DFT results

At the binary-encounter-Bethe (BEB) theory on Hartree-Fock orbitals with an ωB97M-V threshold level, gaseous GaS (name: gallium monosulfide) (remark: not checked against measurements) shows a total electron-impact ionization cross section at 70 eV of 7.44 Å², a total electron-impact ionization cross section at 100 eV of 6.90 Å², a total electron-impact ionization cross section at 200 eV of 5.24 Å², a total electron-impact ionization cross section at 500 eV of 3.10 Å² and a total electron-impact ionization cross section at 1000 eV of 1.93 Å².
According to binary-encounter-Bethe (BEB) theory on Hartree-Fock orbitals with an ωB97M-V threshold, gaseous PH2(OH) (name: hydroxyphosphine) (remark: not checked against measurements) has a total electron-impact ionization cross section at 70 eV of 5.79 Å², a total electron-impact ionization cross section at 100 eV of 5.64 Å², a total electron-impact ionization cross section at 200 eV of 4.48 Å², a total electron-impact ionization cross section at 500 eV of 2.63 Å² and a total electron-impact ionization cross section at 1000 eV of 1.60 Å².
According to binary-encounter-Bethe (BEB) theory on Hartree-Fock orbitals with an ωB97M-V threshold, gaseous CuCl(NMe3) (name: chloro(trimethylamine)copper) (remark: not checked against measurements; its ionization threshold is unsure; Hartree-Fock's electronic state may differ from DFT's) has a total electron-impact ionization cross section at 70 eV of 16.1 Å², a total electron-impact ionization cross section at 100 eV of 16.1 Å², a total electron-impact ionization cross section at 200 eV of 13.6 Å², a total electron-impact ionization cross section at 500 eV of 8.50 Å² and a total electron-impact ionization cross section at 1000 eV of 5.33 Å².
At the binary-encounter-Bethe (BEB) theory on Hartree-Fock orbitals with an ωB97M-V threshold level, gaseous InMe2(OAc) (name: (acetato)dimethylindium) (remark: not checked against measurements) shows a total electron-impact ionization cross section at 70 eV of 16.2 Å², a total electron-impact ionization cross section at 100 eV of 16.2 Å², a total electron-impact ionization cross section at 200 eV of 13.5 Å², a total electron-impact ionization cross section at 500 eV of 8.28 Å² and a total electron-impact ionization cross section at 1000 eV of 5.12 Å².
According to binary-encounter-Bethe (BEB) theory on Hartree-Fock orbitals with an ωB97M-V threshold, gaseous SnEtCl (name: chloro(ethyl)tin) (remark: not checked against measurements) has a total electron-impact ionization cross section at 70 eV of 13.1 Å², a total electron-impact ionization cross section at 100 eV of 12.3 Å², a total electron-impact ionization cross section at 200 eV of 9.33 Å², a total electron-impact ionization cross section at 500 eV of 5.27 Å² and a total electron-impact ionization cross section at 1000 eV of 3.15 Å².
According to binary-encounter-Bethe (BEB) theory on Hartree-Fock orbitals with an ωB97M-V threshold, gaseous Se(iPr) (name: isopropylselenium) (remark: not checked against measurements) has a total electron-impact ionization cross section at 70 eV of 12.1 Å², a total electron-impact ionization cross section at 100 eV of 11.6 Å², a total electron-impact ionization cross section at 200 eV of 8.91 Å², a total electron-impact ionization cross section at 500 eV of 5.10 Å² and a total electron-impact ionization cross section at 1000 eV of 3.06 Å².
At the binary-encounter-Bethe (BEB) theory on Hartree-Fock orbitals with an ωB97M-V threshold level, gaseous WSF2 (name: difluorosulfidotungsten) (remark: not checked against measurements; Hartree-Fock's electronic state may differ from DFT's) shows a total electron-impact ionization cross section at 70 eV of 9.60 Å², a total electron-impact ionization cross section at 100 eV of 9.51 Å², a total electron-impact ionization cross section at 200 eV of 7.86 Å², a total electron-impact ionization cross section at 500 eV of 4.82 Å² and a total electron-impact ionization cross section at 1000 eV of 2.98 Å².
According to binary-encounter-Bethe (BEB) theory on Hartree-Fock orbitals with an ωB97M-V threshold, gaseous HCS (name: thioformyl radical) (remark: not checked against measurements) has a total electron-impact ionization cross section at 70 eV of 5.75 Å², a total electron-impact ionization cross section at 100 eV of 5.44 Å², a total electron-impact ionization cross section at 200 eV of 4.15 Å², a total electron-impact ionization cross section at 500 eV of 2.35 Å² and a total electron-impact ionization cross section at 1000 eV of 1.41 Å².
At the binary-encounter-Bethe (BEB) theory on Hartree-Fock orbitals with an ωB97M-V threshold level, gaseous Zr(OtBu)4 (name: tetrakis(tert-butoxo)zirconium) (remark: not checked against measurements; Hartree-Fock's electronic state may differ from DFT's) shows a total electron-impact ionization cross section at 70 eV of 51.2 Å², a total electron-impact ionization cross section at 100 eV of 50.7 Å², a total electron-impact ionization cross section at 200 eV of 41.1 Å², a total electron-impact ionization cross section at 500 eV of 24.5 Å² and a total electron-impact ionization cross section at 1000 eV of 14.9 Å².
According to binary-encounter-Bethe (BEB) theory on Hartree-Fock orbitals with an ωB97M-V threshold, gaseous Fe(NO)2 (name: dinitrosyliron) (remark: not checked against measurements; its ionization threshold is unsure; Hartree-Fock's electronic state may differ from DFT's; spin-contaminated) has a total electron-impact ionization cross section at 70 eV of 8.00 Å², a total electron-impact ionization cross section at 100 eV of 8.33 Å², a total electron-impact ionization cross section at 200 eV of 7.42 Å², a total electron-impact ionization cross section at 500 eV of 4.84 Å² and a total electron-impact ionization cross section at 1000 eV of 3.08 Å².
According to binary-encounter-Bethe (BEB) theory on Hartree-Fock orbitals with an ωB97M-V threshold, gaseous Zr(allyl)Cl3 (name: (allyl)trichlorozirconium) (remark: not checked against measurements; Hartree-Fock's electronic state may differ from DFT's) has a total electron-impact ionization cross section at 70 eV of 19.6 Å², a total electron-impact ionization cross section at 100 eV of 19.0 Å², a total electron-impact ionization cross section at 200 eV of 14.9 Å², a total electron-impact ionization cross section at 500 eV of 8.68 Å² and a total electron-impact ionization cross section at 1000 eV of 5.24 Å².
At the binary-encounter-Bethe (BEB) theory on Hartree-Fock orbitals with an ωB97M-V threshold level, gaseous TiCl3(OPh) (name: trichloro(phenoxo)titanium) (remark: not checked against measurements; Hartree-Fock's electronic state may differ from DFT's) shows a total electron-impact ionization cross section at 70 eV of 24.3 Å², a total electron-impact ionization cross section at 100 eV of 23.9 Å², a total electron-impact ionization cross section at 200 eV of 19.2 Å², a total electron-impact ionization cross section at 500 eV of 11.3 Å² and a total electron-impact ionization cross section at 1000 eV of 6.89 Å².